## scandium trialuminide (space group Pm-3m, No. 221), vacancy-mediated Na diffusion, at an Al lattice site with a paired Al vacancy, rich limits bounded by the pure elements or by spontaneously forming vacancies, no competing compounds included
optB86b-vdW on r2SCAN geometries results
remark: the same calculation in r2SCAN missed its lab check; diffusion in real samples may be far faster
diffusion activation energy at the equilibrium vacancy concentration under Al-rich conditions: 2.41 eV
diffusion activation energy at the equilibrium vacancy concentration under Sc-rich conditions: 1.77 eV

## CuAl2 (space group I4/mcm), Ta migration by the vacancy mechanism, on Al's site, paired with a vacancy of Al, rich limits set by the pure elements or spontaneous vacancies, ignoring other compounds
PBEsol on r2SCAN geometries results
remark: the same calculation in r2SCAN missed its lab check; diffusion in real samples may be far faster
diffusion activation energy at the equilibrium vacancy concentration under Cu-rich conditions: 1.98 eV
diffusion activation energy at the equilibrium vacancy concentration under Al-rich conditions: 2.24 eV